Computed values

HfTi<sub>2</sub>CN [No. 44] was studied in RPA@r2SCAN, where its HfTi<sub>2</sub>N<sub>2</sub>–HfTi<sub>2</sub>C<sub>2</sub> mixing energy (Immm endmembers as reference) equals -20.14 meV per atom.